TaS2, sheet by DFT-LDA -> frequency of the lowest Γ-point optical mode (negative values denote imaginary frequencies) 227.1 cm⁻¹
FeCoNi2 (space group Pmm2, orthorhombic) by MEAM (force field) -> frequency of the lowest Γ-point optical mode (negative values denote imaginary frequencies) 146.5 cm⁻¹
LuGaAl2O6 (space group R3, rhombohedral) by SevenNet-l3i5 (machine-learned potential) -> frequency of the lowest Γ-point optical mode (negative values denote imaginary frequencies) 143.8 cm⁻¹
wurtzite ZnS (space group P6_3mc, hexagonal), +2% biaxial strain in the (0001) plane by GGA-PBE -> frequency of the lowest Γ-point optical mode (negative values denote imaginary frequencies) 68.18 cm⁻¹, one-third of the trace of the high-frequency dielectric tensor 5.869 [experiment: unstrained ZnS (sphalerite, F-43m): electronic permittivity = 5.2]
L12 Cu3Au (space group Pm-3m, cubic) by DFT-LDA -> frequency of the lowest Γ-point optical mode (negative values denote imaginary frequencies) 131.2 cm⁻¹
In2AlPSb2 (space group Cm, monoclinic) by PET-OMAD-S (machine-learned potential) -> frequency of the lowest Γ-point optical mode (negative values denote imaginary frequencies) 27.93 cm⁻¹
Ba2NaRuO6 (space group Fm-3m, cubic) by GGA-PBE -> frequency of the lowest Γ-point optical mode (negative values denote imaginary frequencies) -71.32 cm⁻¹
KAuMnS2 (space group I-4m2, tetragonal) by PET-OMat-S (machine-learned potential) (remark: not the ground state) -> frequency of the lowest Γ-point optical mode (negative values denote imaginary frequencies) -50.06 cm⁻¹
Na2FBr (space group R-3m), on the lattice of Na2FCl by GGA-PBEsol -> frequency of the lowest Γ-point optical mode (negative values denote imaginary frequencies) 130.1 cm⁻¹, one-third of the trace of the high-frequency dielectric tensor 2.675
ScGe2SbSe5 (space group P3m1, trigonal) by DFT-LDA -> frequency of the lowest Γ-point optical mode (negative values denote imaginary frequencies) 35.15 cm⁻¹
Mn5Pt2Pd3 (space group P2/m, monoclinic) by SevenNet-0 (machine-learned potential) -> frequency of the lowest Γ-point optical mode (negative values denote imaginary frequencies) 56.58 cm⁻¹
Ga4TeSeS2 (space group P3m1, trigonal), -1% biaxial strain in the (0001) plane by PET-MAD-S 1.6+D3(BJ) (machine-learned potential) -> frequency of the lowest Γ-point optical mode (negative values denote imaginary frequencies) 20.70 cm⁻¹
Mn2AuZn (space group P4/mmm, tetragonal) by GGA-PBE (remark: not the ground state) -> frequency of the lowest Γ-point optical mode (negative values denote imaginary frequencies) 106.6 cm⁻¹
CsCaBr3 (space group Pm-3m, cubic), on the lattice of CsPbBr3 by MACE-MPA-0 (machine-learned potential) -> frequency of the lowest Γ-point optical mode (negative values denote imaginary frequencies) 12.95 cm⁻¹
rutile SnO2 (space group P4_2/mnm, tetragonal), +1% biaxial strain in the (001) plane by PBE+D3(BJ) -> frequency of the lowest Γ-point optical mode (negative values denote imaginary frequencies) 82.78 cm⁻¹
L11 NiCu (space group R-3m) by MACE-MPA-0 (machine-learned potential) -> frequency of the lowest Γ-point optical mode (negative values denote imaginary frequencies) 120.6 cm⁻¹